{"compound": "complex of one sulfur vacancy and 2 hydrogen atoms near the interface of amorphous HfO2 on single-layer MoS2", "system": "1L-MoS2 side of interface 1, defect-interface separation 1.5 Å", "method": "HSE06+D3(BJ)", "remark": "one site in one model; its depth differs with its charge; not checked against measurements", "binding energy (positive if bound) relative to 2 separate atoms of interstitial H 0.2 Å into the amorphous HfO2 (Fermi level at the CBM of monolayer MoS2) [eV]": -0.02}
{"compound": "additional indium atom in the amorphous Zr2Al2O7 matrix", "system": "charge state q = 0, lowest-energy site per supercell, averaged over supercells", "method": "HSE06 on r2SCAN geometries", "remark": "not checked against measurements; a learned potential made the glass; charge or spin leaves the guest in some cells", "E_sol (ref. free In atom) [eV]": 0.81}
{"compound": "wurtzite aluminium nitride", "system": "W replacing Al (W_Al), charge +2, spin 1/2, about Cs symmetry, nucleus: Al with 4 N at 1.87 to 1.96 Å, 3.23 Å from the atom with the most spin", "method": "DFT-HSE06", "remark": "the isotropic part lacks core polarization", "aluminum-27 A-tensor principal value closest to zero [MHz]": 22.4, "intermediate-magnitude principal component of A(²⁷Al) [MHz]": 22.9, "principal ²⁷Al hyperfine coupling of largest magnitude [MHz]": 31.3}
{"compound": "amorphous Si2N2O with 1.7 NH2, 3.4 OH and 3.4 NH per nm²", "system": "reaction NH2* + H2S → SH* + NH3 (surface group's replacement), 1.18 nm² surface cell", "method": "RPBE//r2SCAN+rVV10", "remark": "not checked against measurements; its edge-sharing tetrahedra may be unusually reactive; one patch of a glass that a learned potential made; the by-product is still bonded", "ΔE (separated reactants → adsorbed products, before desorption) [eV]": 0.60, "desorption energy of the gas-phase product [eV]": -0.58}